First-principles data

1. TiZrLi$_{4}$O$_{6}$ (space group C2): r2SCAN energy of mixing from Li2TiO3 and Li2ZrO3 in the C2/c structure 5.788 meV/atom